| Crystal | Case | Method | Remark | Segregation energy relative to a substitutional site in bulk Rh (negative = favorable segregation) [eV] |
|---|---|---|---|---|
| Si at the Σ3 symmetric tilt boundary with (112) boundary plane and [1-10] tilt axis in fcc Rh | solute on the Rh site 0.5 Å away from the interface plane, boundary area of 0.71 nm² per solute atom | r2SCAN meta-GGA | this method missed its lab check | -0.23 |